With r2SCAN+rVV10, we obtain for a-ZrO2–Y2O3 (75 mol% ZrO2, 25 mol% Y2O3) (remark: a learned potential made the glass) a density of 5.392 g/cm³, a Young's modulus of 128 GPa, a mean coordination of the cations of 6.50, a mean bond length of 2.203 Å and a formation energy of -3.75 eV/atom.

Calculations on amorphous La81Al19 oxynitride with 10% N with r2SCAN+rVV10 (remark: a learned potential made the glass) yield a density of 5.858 g/cm³, a Young's modulus of 78.3 GPa, a mean coordination of the cations of 5.92, a mean bond length of 2.384 Å and a formation energy of -3.35 eV/atom.

With r2SCAN+rVV10, we obtain for a-ZrO2–BaO–Al2O3 (79.4 mol% ZrO2, 14.8 mol% BaO, 5.8 mol% Al2O3) (remark: a learned potential made the glass) a density of 5.246 g/cm³, a Young's modulus of 119 GPa, a mean coordination of the cations of 6.43, a mean bond length of 2.238 Å and a formation energy of -3.59 eV/atom.

Calculations on amorphous Al40Hf38Si22 oxynitride with 23% N with r2SCAN+rVV10 (remark: a learned potential made the glass) yield a density of 5.922 g/cm³, a Young's modulus of 159 GPa, a mean coordination of the cations of 5.00, a mean bond length of 1.942 Å and a formation energy of -2.87 eV/atom.

With r2SCAN+rVV10, we obtain for a-SiO2–B2O3–Al2O3 (55.1 mol% SiO2, 24.6 mol% B2O3, 20.3 mol% Al2O3) (remark: a learned potential made the glass) a density of 2.188 g/cm³, a Young's modulus of 54.5 GPa, a mean coordination of the cations of 3.72, a mean bond length of 1.596 Å and a formation energy of -2.84 eV/atom.

With r2SCAN+rVV10, we obtain for a-SnO2–SiO2–Ga2O3–In2O3 (71.1 mol% SnO2, 17.8 mol% SiO2, 5.6 mol% Ga2O3, 5.6 mol% In2O3) (remark: a learned potential made the glass) a density of 5.692 g/cm³, a Young's modulus of 108 GPa, a mean coordination of the cations of 5.41, a mean bond length of 2.005 Å and a formation energy of -1.93 eV/atom.

With r2SCAN+rVV10, we obtain for a-ZrO2-TiO2 (molar ratio 62:38) (remark: a learned potential made the glass) a density of 4.978 g/cm³, a Young's modulus of 139 GPa, a mean coordination of the cations of 6.31, a mean bond length of 2.072 Å and a formation energy of -3.53 eV/atom.

Calculations on a-SiO2–CaO–ZrO2 (60 mol% SiO2, 20 mol% CaO, 20 mol% ZrO2) with r2SCAN+rVV10 (remark: a learned potential made the glass) yield a density of 3.105 g/cm³, a Young's modulus of 76.6 GPa, a mean coordination of the cations of 4.82, a mean bond length of 1.942 Å and a formation energy of -3.19 eV/atom.

Calculations on a-Al2O3–Ta2O5–ZrO2 (67 mol% Al2O3, 16.5 mol% Ta2O5, 16.5 mol% ZrO2) with r2SCAN+rVV10 (remark: a learned potential made the glass) yield a density of 4.644 g/cm³, a Young's modulus of 143 GPa, a mean coordination of the cations of 4.96, a mean bond length of 1.882 Å and a formation energy of -3.21 eV/atom.

With r2SCAN meta-GGA, we obtain for Co78B12C10 amorphous alloy (at.%) (remark: a learned potential made the glass) a density of 8.330 g/cm³, a mean coordination of 11.6, a mean bond length of 2.388 Å and a formation energy of 0.161 eV/atom.

Calculations on a-Si0.91Ca0.09O0.32N1.06 with r2SCAN+rVV10 (remark: a learned potential made the glass) yield a density of 2.954 g/cm³, a Young's modulus of 198 GPa, a mean coordination of the cations of 4.20, a mean bond length of 1.828 Å and a formation energy of -1.48 eV/atom.

With r2SCAN meta-GGA, we obtain for Co70Si13B17 amorphous alloy (at.%) (remark: a learned potential made the glass) a density of 7.825 g/cm³, a mean coordination of 12.0, a mean bond length of 2.409 Å and a formation energy of -0.0620 eV/atom.

With r2SCAN+rVV10, we obtain for a-Ge22Te59Se19 (at.%) (remark: a learned potential made the glass) a density of 5.151 g/cm³, a Young's modulus of 19.3 GPa, a mean coordination of 2.53, a mean bond length of 2.620 Å and a formation energy of 0.00173 eV/atom.

Calculations on a-Ge23Sb6Se47S24 (at.%) with r2SCAN+rVV10 (remark: a learned potential made the glass) yield a density of 3.735 g/cm³, a Young's modulus of 12.5 GPa, a mean coordination of 2.53, a mean bond length of 2.358 Å and a formation energy of -0.177 eV/atom.

With r2SCAN+rVV10, we obtain for amorphous La75Zr19Al6 oxide (remark: a learned potential made the glass) a density of 6.014 g/cm³, a Young's modulus of 87.3 GPa, a mean coordination of the cations of 6.42, a mean bond length of 2.382 Å and a formation energy of -3.68 eV/atom.

With r2SCAN+rVV10, we obtain for a-Ga17Ge15Te68 (at.%) (remark: a learned potential made the glass) a density of 5.365 g/cm³, a Young's modulus of 23.5 GPa, a mean coordination of 2.84, a mean bond length of 2.674 Å and a formation energy of -0.0874 eV/atom.